Ca3Zn9Al2 (Immm) was studied in r2SCAN meta-GGA, where its plasma frequency equals 4.68 eV, its RMS Fermi velocity equals 6.41 ×10⁵ m/s, its ρ0λ product equals 15.3 ×10⁻¹⁶ Ω m², its lowest plasma frequency ωp equals 4.11 eV, its largest principal value of ωp equals 5.51 eV and its product of resistivity and electron mean free path along the most favourable axis equals 11.6 ×10⁻¹⁶ Ω m².

ZrPt2Au (I4/mmm) was studied in r2SCAN meta-GGA, where its mean Bader charge on zirconium atoms equals 1.92 e, its mean Bader charge on platinum atoms equals -0.71 e and its mean Bader charge on gold atoms equals -0.50 e.

CeMg3 (Fm-3m) was studied in r2SCAN meta-GGA, where its mean Bader charge on cerium atoms equals 0.46 e and its mean Bader charge on magnesium atoms equals -0.15 e.

Within r2SCAN meta-GGA, Cu2AgZn6 (C2/m) is found to have a bulk modulus B0 of 112 GPa.

Within r2SCAN meta-GGA, monoclinic IrSb2 (P21/c) is found to have an effective electron mass at 13° to the a* axis of 0.40 m₀, an electron effective mass at 13° from the c axis of 1.3 m₀ and an electron m* (∥ b) of 1.5 m₀.

Cu2PtSe4 (Imma) was studied in r2SCAN meta-GGA, where its plasma frequency equals 2.51 eV, its RMS Fermi velocity equals 3.11 ×10⁵ m/s, its ρ0λ product equals 25.9 ×10⁻¹⁶ Ω m², its lowest plasma frequency ωp equals 1.98 eV, its largest principal value of ωp equals 2.97 eV and its product of resistivity and electron mean free path along the most favourable axis equals 20.2 ×10⁻¹⁶ Ω m².

Within r2SCAN meta-GGA, monoclinic ordered Hf0.5Zr0.5S3 (Pm) is found to have a r2SCAN Eg w/o SOC of 1.43 eV.

Within r2SCAN+rVV10, orthorhombic LaIrSb2 (Cmmm) is found to have a per-atom electron population of the occupied Sb(5s) states of 1.6, a mean energy of the filled antimony 5s states measured from the Fermi level of -10.11 eV, a per-atom electron population of the occupied Sb(5p) states of 3.3 and a mean energy of the filled antimony 5p states measured from the Fermi level of -3.80 eV.

monoclinic Tl2Tb2HfS6 (C2/m) was studied in r2SCAN+rVV10 (remark: 4f levels left out), where its calculated direct gap Eg^dir equals 2.39 eV, its calculated SOC-corrected band gap equals 1.70 eV and its calculated minimum direct band gap with spin-orbit coupling equals 2.33 eV.

Within r2SCAN meta-GGA, monoclinic RbC4O2N2H3S (C2/m) is found to have a mean Bader charge on rubidium atoms of 0.88 e, a mean Bader charge on carbon atoms of 0.84 e, a mean Bader charge on oxygen atoms of -1.29 e, a mean Bader charge on nitrogen atoms of -1.34 e, a mean Bader charge on hydrogen atoms of 0.38 e and a mean Bader charge on sulfur atoms of -0.13 e.

Within r2SCAN meta-GGA, cubic Cu2RhGa (F-43m) is found to have a per-atom electron population of the occupied Ga(4p) states of 2.5 and a mean energy of the filled gallium 4p states measured from the Fermi level of -4.18 eV.

Within r2SCAN meta-GGA, rhombohedral Sr3CdRhO6 (R-3c) is found to have a saturation magnetic polarisation Js of 0.075 T.

Within r2SCAN meta-GGA, orthorhombic Sc3Co2Ge7 (Cmmm) is found to have a second-order elastic constant C11 of 155 GPa, a second-order elastic constant C12 of 76.6 GPa, a second-order elastic constant C13 of 87.7 GPa, a second-order elastic constant C22 of 207 GPa, a second-order elastic constant C23 of 70.4 GPa and a second-order elastic constant C33 of 155 GPa.

Within r2SCAN meta-GGA, YNiIr2Al4 (R-3m) is found to have an Im ε_inter at ħω = 3 eV of 8.8 and an Im ε_inter at ħω = 5 eV of 6.0.

monoclinic Rb2InBr3 (C2/c) was studied in HSE06 hybrid DFT, where its calculated direct gap Eg^dir equals 3.74 eV and its calculated SOC-corrected band gap equals 3.67 eV.

Within r2SCAN meta-GGA, Sr2Zn2Ga3 (C2/m) is found to have a reflectance at a wavelength of 450 nm of 51 %, a reflectance at a wavelength of 550 nm of 52 %, a reflectance at a wavelength of 633 nm of 54 % and a reflectance at a wavelength of 650 nm of 54 %.